Computed values

We ran r2SCAN on KCa4B3O9 (Amm2) and found that its crystal density is 3.10 g cm⁻³, its decomposition energy ΔEd (compound minus competing phases) is 31 meV atom⁻¹ and its E_coh per atom is 6.13 eV/atom.